ScInAlGaO6 (R3)
functional: vdW-DF-cx
energy of mixing from ScInGa2O6 and ScInAl2O6 in the R3 structure: 4.996 meV/atom